Calculated properties

PBEsol run on Lu2S2Se (Immm) finished: total (electronic + ionic) dielectric constant = 15